Task: estimate the HISS result for the point defect Li_Hf in baddeleyite-type hafnium dioxide (total magnetic moment 0 μB for q = -1 and 1 μB for q = -2, metastable configuration at q = -2) (remark: one charge is never the lowest (negative U); this method missed its lab check).
Answer: trap level E_t − E_v (−/2−) 2.59 eV and trap depth E_c − E_t (−/2−) 3.98 eV